rhombohedral Sc4HgAs4Se (R3m), -1.5% uniaxial strain along [11-20] | revPBE0+SOC | computed band gap: 2.68 eV